DFT results

Crystal & Case & Theory & Remark & Result \\
\hline
thermal ALD of Ru on Ru(0001) from Ru(acac)3, then O2, then CH3OH & doses: 10 Pa for 2 s then 100 Pa for 10 s then 100 Pa for 10 s, with 5 s purges, acac: acetylacetonate & a mean-field microkinetic model on rev-vdW-DF2 (worse than guessing on published processes) & this model missed its lab check; the model has no sink for the precursor's carbon, so any that stays limits growth; no growth of Ru; that may be false, as this functional puts deposition too far uphill & net per-cycle Ru growth at 100 °C 0.021 atoms/nm² \\
thermal ALD of RuSi on Ru/Si-terminated CsCl-type RuSi(110) from [RuCl2(CO)3]2, then SiHCl3, then H2 & doses: 10 Pa for 2 s then 100 Pa for 10 s then 100 Pa for 10 s, with 5 s purges & a mean-field microkinetic model on rev-vdW-DF2 (worse than guessing on published processes) & this model missed its lab check; growth from the precursor alone may be false; the model has no sink for the precursor's carbon, so any that stays limits growth; some by-products' volatility is assumed; self-limited growth & net per-cycle Ru growth at 200 °C 5.0 atoms/nm²; net per-cycle Si growth at 200 °C 3.5 atoms/nm²; net per-cycle Ru growth at 300 °C 11 atoms/nm²; net per-cycle Si growth at 300 °C 13 atoms/nm² \\